Calculated properties

monoclinic Ca2CrPO7 [#8], neutral O vacancy (site 1 of 5), 33-atom simulation cell by PBEsol → density of electronic states g(E) within roughly 0.4 eV on either side of the Fermi level 0.209 states/eV per atom, spin polarization around the Fermi energy 98.03 %, total magnetic moment per cell 5 μ_B, largest local spin magnetic moment μ_spin 1.742 μ_B
MgPd4Zn3 [P4/mmm], Pb substituting for Mg, 25% Pb by WC → density of electronic states g(E) within roughly 0.4 eV on either side of the Fermi level 0.263 states/eV per atom
monoclinic zirconium platinum silicide (Zr2PtSi2) [#12], Ti replacing Zr, 1/14 substitution by PBEsol (remark: doubtful: it relaxed to a cell whose proportions differ from the given one's by over 8%) → density of electronic states g(E) within roughly 0.4 eV on either side of the Fermi level 0.556 states/eV per atom
hexagonal Ti2NAs [#194], neutral N vacancy, 32-atom simulation cell by PBEsol → density of electronic states g(E) within roughly 0.4 eV on either side of the Fermi level 0.508 states/eV per atom